Computed values

At the r2SCAN level, the Sc_Si-Ga_Si associate in 4H-silicon carbide (space group P6_3mc) shows a transition level above valence band (0/-1) of 0.11 eV and a transition level above valence band (-1/-2) of 0.93 eV.
According to r2SCAN+rVV10, Ag3CdCl8 (space group C2/m) has an exfoliation energy of 14.0 meV/Å², an exfoliation energy of 59 meV/atom, a layer work function of 7.10 eV, a layer net moment of 2.89 μB per formula unit and a layer thickness between outermost nuclei of 2.97 Å.
According to r2SCAN, a (100)-oriented In2Cr3O8 surface (space group C2/m) (In termination above 2 O) has an outer atoms move out from slab middle (In) of -0.72 Å.
According to DD-RSH-CAM, the H_i defect in KAg5S3 (space group P-62c) (remark: further charges may be stable) has a transition level above valence band (+1/-1) of 1.71 eV and a transition level below conduction band (+1/-1) of 0.10 eV.
At the HSE06 level, interstitial O in BaGa2Ge2O8 (space group P21/c) shows a transition level above valence band (+2/+1) of 0.76 eV, a transition level below conduction band (+2/+1) of 4.56 eV, a transition level above valence band (+1/0) of 1.24 eV, a transition level below conduction band (+1/0) of 4.08 eV, a transition level above valence band (0/-1) of 3.25 eV and a transition level below conduction band (0/-1) of 2.07 eV.
At the r2SCAN level, a dilute Cr solute in MnPt (space group P4/mmm) (remark: it replaces Mn; with a chemical potential of -1.23 eV for the replaced atom) shows a heat of solution from its element of -0.92 eV.
According to r2SCAN+rVV10, ordered SnSe0.5S1.5 (space group Pmn2_1) has a layer thickness between outermost nuclei of 3.07 Å, a layer spacing in the crystal of 6.07 Å and a shortest contact between layers of 3.69 Å.
According to r2SCAN with HSE06 band edges, the V_O defect in barium tellurite (space group P2_1/m) (at (0.85, 0.25, 0.89) on a 2e lattice site) has a transition level above valence band (+2/0) of 1.95 eV, a transition level below conduction band (+2/0) of 1.95 eV, a transition level above valence band (0/-1) of 3.45 eV and a transition level below conduction band (0/-1) of 0.45 eV.
At the r2SCAN level, the (110) surface of Cu2MgSiTeSe3 (space group Cm) (ending in half a plane of Mg over Se, from the bulk band edges) shows an electron affinity of 4.38 eV.
According to r2SCAN, U2PtC2 (space group I4/mmm) has a nearest neighbours (Pt–C) of 2.11 Å and a nearest neighbours (U–C) of 2.31 Å.
According to r2SCAN, a self-trapped electron in KCuZrSe3 (space group Cmcm) (remark: no self-trapped carrier was found) has a trapping energy of 0.00 eV.
At the HSE06 level, a (100)-oriented lithium thioantimonite surface (space group Pna2_1) (S termination above Li, from the bulk band edges) shows an electron affinity of 2.94 eV.
At the DD-RSH-CAM level, the V_N defect in Na2Li(NH2)3 (space group P4_2/m) (8k site at (0.2, 0.72, 0.34)) (remark: further charges may be stable) shows a transition level above valence band (+1/0) of 6.17 eV and a transition level below conduction band (+1/0) of 0.03 eV.
According to r2SCAN, a (001)-oriented PdP2O6 surface (space group Pmna) (a half-occupied layer of O termination above 2 O and PdP2, from the bulk band edges) has an ionization energy of 8.25 eV.
According to r2SCAN+rVV10 with HSE06 band edges, the V_Te defect in Ag2SnTe2S (space group Cmc2_1) (under the most favorable growth conditions for the defect) (remark: further charges may be stable) has a formation energy with Fermi level in mid gap of 0.87 eV.
According to r2SCAN+rVV10 with HSE06 band edges, the H_i defect in TlGeS2 (space group Pnma) has a transition level above valence band (+1/-1) of 1.55 eV and a transition level below conduction band (+1/-1) of 0.56 eV.